First-principles data

Q: What does r2SCAN+rVV10 with HSE06 band edges give for cubic PbS(100)/orthorhombic Pb₂OClF(010) (remark: this method missed its lab check)?
A: The conduction offset (film less substrate) is -0.24 eV.